DFT results

Task: estimate the DFT (r2SCAN) result for Li3UNp3S8 (R-3m).
Answer: nearest neighbours (U–S) 2.72 Å, nearest neighbours (Li–S) 2.79 Å and nearest neighbours (Np–S) 2.81 Å

Task: estimate the DFT (r2SCAN) result for tetragonal TiBe12.
Answer: nearest neighbours (Be–Be) 2.08 Å and nearest neighbours (Ti–Be) 2.57 Å

Task: estimate the DFT (r2SCAN) result for Hf6FeGa2 (P-62m, No. 189).
Answer: nearest neighbours (Hf–Fe) 2.56 Å and nearest neighbours (Hf–Ga) 2.90 Å

Q: What does DFT (r2SCAN) give for Na3Bi2PuS6 (C2/m, No. 12)?
A: The nearest neighbours (Pu–S) is 2.82 Å, the nearest neighbours (Bi–S) is 2.83 Å and the nearest neighbours (Na–S) is 2.91 Å.

Q: What does DFT (r2SCAN) give for Co3Ni12Pt (P4/mmm, No. 123)?
A: The nearest neighbours (Co–Ni) is 2.44 Å, the nearest neighbours (Ni–Ni) is 2.44 Å and the nearest neighbours (Ni–Pt) is 2.52 Å.

Q: What does DFT (r2SCAN) give for WCrB2 (I-4m2, No. 119)?
A: The nearest neighbours (B–B) is 1.84 Å, the nearest neighbours (Cr–B) is 2.20 Å and the nearest neighbours (W–B) is 2.29 Å.

Q: What does r2SCAN+rVV10 give for Rb3Ag2HgBr9 (P-3m1)?
A: The nearest neighbours (Ag–Br) is 2.66 Å, the nearest neighbours (Hg–Br) is 2.73 Å and the nearest neighbours (Rb–Br) is 3.79 Å.

Q: What does DFT (r2SCAN) give for Fe2Sn3 (P-4c2)?
A: The nearest neighbours (Fe–Sn) is 2.58 Å.

Q: What does DFT (r2SCAN) give for β-YbAlB4?
A: The nearest neighbours (B–B) is 1.73 Å, the nearest neighbours (Al–B) is 2.26 Å and the nearest neighbours (Yb–B) is 2.61 Å.

Task: estimate the DFT (r2SCAN) result for Ag3SnSb (P21/m, No. 11).
Answer: nearest neighbours (Ag–Sb) 2.86 Å and nearest neighbours (Ag–Sn) 2.89 Å

Q: What does DFT (r2SCAN) give for Ra3Sc2O5F2 (I4/mmm, No. 139)?
A: The nearest neighbours (Sc–O) is 2.01 Å, the nearest neighbours (Sc–F) is 2.46 Å and the nearest neighbours (Ra–O) is 2.72 Å.

Task: estimate the DFT (r2SCAN) result for Ni4Pt5 (C2/m, No. 12).
Answer: nearest neighbours (Ni–Pt) 2.62 Å

Q: What does DFT (r2SCAN) give for Y3AlO (Cmcm)?
A: The nearest neighbours (Y–O) is 2.45 Å and the nearest neighbours (Y–Al) is 3.06 Å.

Q: What does DFT (r2SCAN) give for Mg2TiCo5B2 (P4/mbm)?
A: The nearest neighbours (Co–B) is 2.02 Å, the nearest neighbours (Ti–Co) is 2.48 Å and the nearest neighbours (Mg–B) is 2.51 Å.

Q: What does r2SCAN+U give for ZnScVO4 (C2/m, No. 12)?
A: The nearest neighbours (Zn–O) is 1.98 Å, the nearest neighbours (V–O) is 2.00 Å and the nearest neighbours (Sc–O) is 2.09 Å.

Q: What does r2SCAN+U give for LiAgMnCl4 (Imma)?
A: The nearest neighbours (Mn–Cl) is 2.51 Å, the nearest neighbours (Ag–Cl) is 2.52 Å and the nearest neighbours (Li–Cl) is 2.54 Å.

Q: What does DFT (r2SCAN) give for Sc5Sn3Si (P63/mcm)?
A: The nearest neighbours (Sc–Si) is 2.66 Å, the nearest neighbours (Sc–Sn) is 3.00 Å and the nearest neighbours (Sc–Sc) is 3.01 Å.

Q: What does DFT (r2SCAN) give for CuAgAu4 (C2/m, No. 12)?
A: The nearest neighbours (Cu–Au) is 2.80 Å, the nearest neighbours (Au–Au) is 2.82 Å and the nearest neighbours (Ag–Au) is 2.85 Å.

Task: estimate the DFT (r2SCAN) result for Ag4AsSe3 (Cc).
Answer: nearest neighbours (As–Se) 2.41 Å, nearest neighbours (Ag–Se) 2.56 Å and nearest neighbours (Ag–As) 2.70 Å

Q: What does DFT (r2SCAN) give for Ni2TiGe (Fm-3m, No. 225)?
A: The nearest neighbours (Ni–Ge) is 2.52 Å and the nearest neighbours (Ni–Ti) is 2.52 Å.

Task: estimate the DFT (r2SCAN) result for Na4Er3InO8 (R-3m, No. 166).
Answer: nearest neighbours (Er–O) 2.24 Å, nearest neighbours (In–O) 2.24 Å and nearest neighbours (Na–O) 2.47 Å

Task: estimate the r2SCAN+U result for Ba2FePdO6 (Fm-3m, No. 225).
Answer: nearest neighbours (Fe–O) 2.00 Å, nearest neighbours (Pd–O) 2.01 Å and nearest neighbours (Ba–O) 2.84 Å

Task: estimate the DFT (r2SCAN) result for Ni4Pd15Pt (P4/mmm).
Answer: nearest neighbours (Ni–Pd) 2.69 Å, nearest neighbours (Pd–Pd) 2.71 Å and nearest neighbours (Pd–Pt) 2.73 Å

Task: estimate the DFT (r2SCAN) result for Nb2VTe4 (C2/m, No. 12).
Answer: nearest neighbours (V–Te) 2.74 Å and nearest neighbours (Nb–Te) 2.76 Å